According to r2SCAN, a (0 0 1) slab of reidite-type HfSiO₄ (terminated by 2 O over HfSi) has a specific surface energy of 1.19 J m⁻².
According to DD-RSH-CAM, Si at the N position in C₂H₉BKN (No. 14) has a (0/+1) level relative to the valence band maximum of 2.71 eV, a (0/+1) level's depth below the conduction band minimum of 4.80 eV, a (-1/0) level relative to the valence band maximum of 5.36 eV and a (-1/0) level's depth below the conduction band minimum of 2.16 eV.
According to r2SCAN with HSE06 band edges, La on Ta's site in monoclinic LaTaO4 (P21/c) (remark: further charges may be stable) has a (-1/0) level relative to the valence band maximum of 1.26 eV, a (-1/0) level's depth below the conduction band minimum of 3.76 eV, a (-2/-1) level relative to the valence band maximum of 1.39 eV and a (-2/-1) level's depth below the conduction band minimum of 3.64 eV.
According to r2SCAN with HSE06 band edges, a Se monovacancy in ordered ZnSe₀.₇₅S₀.₂₅ (No. 215) (in the growth limit that most favours this defect) (remark: further charges may be stable) has a formation energy in the +2 charge state with the Fermi level at the valence band maximum of -0.56 eV, a formation energy in the 0 charge state with the Fermi level at the valence band maximum of 2.25 eV, a formation energy in the -1 charge state with the Fermi level at the valence band maximum of 4.61 eV and a formation energy in the -2 charge state with the Fermi level at the valence band maximum of 6.86 eV.